thermal atomic layer deposition of Mo on Mo(110) using Mo(C6H6)(CO)3, HI and H2, pulsed in that order, doses: 10 Pa for 2 s then 100 Pa for 10 s then 100 Pa for 10 s, with 5 s purges by a mean-field microkinetic model on optB88-vdW//rev-vdW-DF2 (worse than guessing on published processes) (remark: this model missed its lab check; the model has no sink for the precursor's carbon, so any that stays limits growth; self-limited growth, with solid C favoured; the precursor alone deposits more if its residues can form a compound; not yet steady) -> net per-cycle Mo growth at 400 °C 2.3 atoms/nm²